DFT results

* zirconium titanium nitride Zr4TiN5 (I4/m): r²SCAN net magnetic moment 0.00 μB per atom
* indium tin oxide In2SnO4 (Ama2): r²SCAN net magnetic moment 0.00 μB per atom